First-principles data

As4 Au2 Sr3 (#12) / r2SCAN+rVV10 / ε″ (interband, 0.5 eV): 47 / ε″ (interband, 0.75 eV): 23 / ε″ (interband, 1 eV): 14 / ε″ (interband, 1.25 eV): 9.3 / ε″ (interband, 1.5 eV): 7.8 / ε″ (interband, 2 eV): 14
CuP (Cmcm) / r²SCAN / ε″ (interband, 3 eV): 8.7 / ε″ (interband, 5 eV): 13
HfNbAl6 (P4/mmm) / r²SCAN / ε″ (interband, 0.5 eV): 33 / ε″ (interband, 0.75 eV): 24 / ε″ (interband, 1 eV): 19 / ε″ (interband, 1.25 eV): 16 / ε″ (interband, 1.5 eV): 21 / ε″ (interband, 2 eV): 23
As3 Ca3 Pt2 (#63) / r²SCAN / ε″ (interband, 3 eV): 11 / ε″ (interband, 5 eV): 6.4
Ga2 Mg2 Sn1 (#127) / r²SCAN / ε″ (interband, 3 eV): 6.9 / ε″ (interband, 5 eV): 2.6
thiospinel Ni2CoS4 / r²SCAN / ε″ (interband, 3 eV): 10 / ε″ (interband, 5 eV): 3.0
Cu1 Pd1 Sn2 (#11) / r²SCAN / ε″ (interband, 0.5 eV): 75 / ε″ (interband, 0.75 eV): 85 / ε″ (interband, 1 eV): 66 / ε″ (interband, 1.25 eV): 42 / ε″ (interband, 1.5 eV): 27 / ε″ (interband, 2 eV): 19
B2 Ca3 Ir1 Ni6 (#166) / r²SCAN / ε″ (interband, 0.5 eV): 65 / ε″ (interband, 0.75 eV): 64 / ε″ (interband, 1 eV): 36 / ε″ (interband, 1.25 eV): 31 / ε″ (interband, 1.5 eV): 28 / ε″ (interband, 2 eV): 16
Ba2 Ga7 Ni1 (#115) / r²SCAN / ε″ (interband, 0.5 eV): 60 / ε″ (interband, 0.75 eV): 48 / ε″ (interband, 1 eV): 24 / ε″ (interband, 1.25 eV): 21 / ε″ (interband, 1.5 eV): 27 / ε″ (interband, 2 eV): 21
Ti2Ni2Cu (P4/mbm) / r²SCAN / ε″ (interband, 3 eV): 18 / ε″ (interband, 5 eV): 8.5
Fe1 Ni1 Rh2 (#139) / r²SCAN / ε″ (interband, 3 eV): 14 / ε″ (interband, 5 eV): 5.3
S1 Te1 Zr1 (#186) / r2SCAN+rVV10 / ε″ (interband, 0.5 eV): 1.8 / ε″ (interband, 0.75 eV): 9.3 / ε″ (interband, 1 eV): 8.3 / ε″ (interband, 1.25 eV): 9.1 / ε″ (interband, 1.5 eV): 23 / ε″ (interband, 2 eV): 8.6
Ga12 In1 Zn6 (#166) / r²SCAN / ε″ (interband, 3 eV): 7.8 / ε″ (interband, 5 eV): 2.0
Ni6 Zn1 Zr2 (#164) / r²SCAN / ε″ (interband, 0.5 eV): 72 / ε″ (interband, 0.75 eV): 53 / ε″ (interband, 1 eV): 44 / ε″ (interband, 1.25 eV): 36 / ε″ (interband, 1.5 eV): 37 / ε″ (interband, 2 eV): 25
Au1 C1 La4 (#15) / r²SCAN / ε″ (interband, 3 eV): 8.7 / ε″ (interband, 5 eV): 6.1
VCuZn (Cmme) / r²SCAN / ε″ (interband, 3 eV): 19 / ε″ (interband, 5 eV): 7.9
Ag8 Ba3 Zn3 (#71) / r²SCAN / ε″ (interband, 3 eV): 5.2 / ε″ (interband, 5 eV): 3.7
O8 Pa3 Pu1 (#221) / r2SCAN+U / ε″ (interband, 3 eV): 0.88 / ε″ (interband, 5 eV): 3.9
P1 S3 Sc8 Se3 (#166) / r²SCAN / ε″ (interband, 3 eV): 3.4 / ε″ (interband, 5 eV): 6.2
Co1 Ga4 Zn1 (#72) / r²SCAN / ε″ (interband, 0.5 eV): 41 / ε″ (interband, 0.75 eV): 47 / ε″ (interband, 1 eV): 46 / ε″ (interband, 1.25 eV): 36 / ε″ (interband, 1.5 eV): 36 / ε″ (interband, 2 eV): 25
As1 La5 Te4 (#139) / r2SCAN+rVV10 / ε″ (interband, 0.5 eV): 17 / ε″ (interband, 0.75 eV): 12 / ε″ (interband, 1 eV): 3.9 / ε″ (interband, 1.25 eV): 2.4 / ε″ (interband, 1.5 eV): 2.3 / ε″ (interband, 2 eV): 3.3
Ca3 Mg4 Pd4 (#71) / r²SCAN / ε″ (interband, 3 eV): 6.0 / ε″ (interband, 5 eV): 2.7
SrAu2Ga2 (P4/nmm) / r²SCAN / ε″ (interband, 3 eV): 5.3 / ε″ (interband, 5 eV): 6.5
Rh1 Ta2 Ti5 (#42) / r²SCAN / ε″ (interband, 3 eV): 16 / ε″ (interband, 5 eV): 9.9
rock-salt LuTe (Fm-3m) / r2SCAN+rVV10 / ε″ (interband, 3 eV): 1.6 / ε″ (interband, 5 eV): 10
Au1 Co1 Se4 (#10) / r²SCAN / ε″ (interband, 0.5 eV): 0.01 / ε″ (interband, 0.75 eV): 0.80 / ε″ (interband, 1 eV): 7.5 / ε″ (interband, 1.25 eV): 18 / ε″ (interband, 1.5 eV): 22 / ε″ (interband, 2 eV): 21
Ga4 Ge2 Ru1 Y2 (#139) / r²SCAN / ε″ (interband, 0.5 eV): 36 / ε″ (interband, 0.75 eV): 36 / ε″ (interband, 1 eV): 23 / ε″ (interband, 1.25 eV): 20 / ε″ (interband, 1.5 eV): 21 / ε″ (interband, 2 eV): 18
Co2 Ni1 Rh1 (#119) / r²SCAN / ε″ (interband, 3 eV): 17 / ε″ (interband, 5 eV): 5.3
Ca3Hf2NbN6 (C2/m) / r²SCAN / ε″ (interband, 0.5 eV): 3.2 / ε″ (interband, 0.75 eV): 1.2 / ε″ (interband, 1 eV): 0.66 / ε″ (interband, 1.25 eV): 0.19 / ε″ (interband, 1.5 eV): 0.06 / ε″ (interband, 2 eV): 0.20
Au1 Cu1 Pt2 (#12) / r²SCAN / ε″ (interband, 0.5 eV): 66 / ε″ (interband, 0.75 eV): 51 / ε″ (interband, 1 eV): 37 / ε″ (interband, 1.25 eV): 27 / ε″ (interband, 1.5 eV): 23 / ε″ (interband, 2 eV): 18
CaYAgGe (F-43m) / r²SCAN / ε″ (interband, 3 eV): 13 / ε″ (interband, 5 eV): 5.1
Ni1 P1 Rh1 (#189) / r²SCAN / ε″ (interband, 3 eV): 16 / ε″ (interband, 5 eV): 8.9